Simulation summary

Ta5NbN6 [P-6], neutral point defect v_N, 36-atom supercell, referenced to the pure elements
functional: PET-MAD-S 1.6 (machine-learned potential)
formation energy: 2.8 eV

TaWS3Te [P3m1]
functional: PBE+D3(BJ)
ΔHf: -0.8 eV per atom

CoTe [P63/mmc], (10-10)-oriented surface, d_slab = 6.7 Å
functional: PBE
work function: 4.4 eV

Na2TiO3 [C2/c]
functional: MACE-MPA-0 (machine-learned potential)
cell volume per atom: 11 A^3/atom